{"compound": "ScCoBN", "space_group": "P4/nmm", "method": "DFT-PBEsol", "elastic constant C33 [GPa]": 454.5, "elastic constant C44 [GPa]": 125.2, "Poisson's ratio (Hill average)": 0.272, "longitudinal speed of sound in a polycrystal [km/s]": 8.470, "transverse speed of sound in a polycrystal [km/s]": 4.744, "elastic Debye temperature [K]": 735.0}
{"compound": "CaMgAu4In2", "space_group": "R-3m", "method": "DFT-PBEsol", "elastic constant C33 [GPa]": 83.29, "elastic constant C44 [GPa]": 17.31, "Poisson's ratio (Hill average)": 0.386, "longitudinal speed of sound in a polycrystal [km/s]": 3.067, "transverse speed of sound in a polycrystal [km/s]": 1.321, "elastic Debye temperature [K]": 164.8}
{"compound": "Sc4HfNi5", "space_group": "P4/mmm", "method": "DFT-PBEsol", "elastic constant C33 [GPa]": 196.8, "elastic constant C44 [GPa]": 51.54, "Poisson's ratio (Hill average)": 0.314, "longitudinal speed of sound in a polycrystal [km/s]": 5.242, "transverse speed of sound in a polycrystal [km/s]": 2.731, "elastic Debye temperature [K]": 366.1}
{"compound": "BaYCo4P4", "space_group": "P4/mmm", "method": "DFT (r2SCAN)", "elastic constant C33 [GPa]": 152.9, "elastic constant C44 [GPa]": 73.74, "Poisson's ratio (Hill average)": 0.245, "longitudinal speed of sound in a polycrystal [km/s]": 5.851, "transverse speed of sound in a polycrystal [km/s]": 3.399, "elastic Debye temperature [K]": 449.9}
{"compound": "HfRu2Si2", "space_group": "I4/mmm", "method": "DFT-PBEsol", "elastic constant C33 [GPa]": 337.4, "elastic constant C44 [GPa]": 69.34, "Poisson's ratio (Hill average)": 0.324, "longitudinal speed of sound in a polycrystal [km/s]": 5.804, "transverse speed of sound in a polycrystal [km/s]": 2.964, "elastic Debye temperature [K]": 399.4}
{"compound": "CsKMg2As2", "space_group": "P4mm", "method": "hybrid DFT (HSE06)", "elastic constant C33 [GPa]": 19.32, "elastic constant C44 [GPa]": 9.31, "Poisson's ratio (Hill average)": 0.204, "longitudinal speed of sound in a polycrystal [km/s]": 3.375, "transverse speed of sound in a polycrystal [km/s]": 2.058, "elastic Debye temperature [K]": 218.4}
{"compound": "Co3Pt2NiSi3", "space_group": "P3m1", "method": "DFT-PBEsol", "elastic constant C33 [GPa]": 290.2, "elastic constant C44 [GPa]": 88.82, "Poisson's ratio (Hill average)": 0.341, "longitudinal speed of sound in a polycrystal [km/s]": 5.573, "transverse speed of sound in a polycrystal [km/s]": 2.735, "elastic Debye temperature [K]": 389.1}
{"compound": "Li2TlCl3", "space_group": "P-4m2", "method": "hybrid DFT (HSE06)", "elastic constant C33 [GPa]": 35.99, "elastic constant C44 [GPa]": 10.36, "Poisson's ratio (Hill average)": 0.331, "longitudinal speed of sound in a polycrystal [km/s]": 3.109, "transverse speed of sound in a polycrystal [km/s]": 1.562, "elastic Debye temperature [K]": 181.9}